First-principles data

r²SCAN run on Sc2HfZr5N8 (I4/mmm) finished: formation enthalpy = -2.1 eV/atom
LDA run on Cu2CrS4 (P-42m) finished: formation enthalpy = -0.5 eV/atom
TM run on BaIrGaO6 (P312) (remark: doubtful: it includes the strain energy of another functional's geometry) finished: formation enthalpy = -1.5 eV/atom
r²SCAN run on Pt8Pd (I4/mmm) finished: formation enthalpy = 0.0 eV/atom
PET-MAD-S 1.6 (machine-learned potential) run on Zn4Cd6SeSTe8 (P1) finished: formation enthalpy = -0.6 eV/atom
BEEF-vdW run on beta-yttrium disilicate (C2/m) finished: formation enthalpy = -3.3 eV/atom
r²SCAN run on NaAg2Cl3 (I4/mmm) finished: formation enthalpy = -1.1 eV/atom
PBEsol run on Mg3Zn5CdSe9 (P31m) finished: formation enthalpy = -0.8 eV/atom